Computed values

formula; space group; theory; unscreened plasma energy of the conduction electrons [eV]; smallest principal value of unscreened ħω_p [eV]; lowest-energy plasmon [eV]; quasi-static Q_LSPR (−ε1/ε2) at 633 nm; opaque-surface solar absorptance α_sol [%]; visible light transmittance of a 10 nm film [%]
Ag1 Ni2 Zn9; P4/mmm, No. 123; DFT (r2SCAN); 7.69; 7.31; 12.57; 0.49; 28; 23